First-principles data

Al2O3/Ga-terminated GaAs(001), added Mg atom (bonded to 3 O at 1.94 to 2.02 Å and 1 As at 2.48 Å; 0.2 Å into the amorphous Al2O3 from the interface) at a Ga dangling bond (backed by two As and one O) with Mg in place of the Ga (charge +2; 0.2 Å into the amorphous Al2O3 from the interface) in a stack / HSE06 (remark: one small model of the interface; includes a wider rearrangement of the stack; atoms move off their sites; the defect has rebonded away from its first site) / magnesium partial atomic charge (IAO scheme, ground state) 1.61 e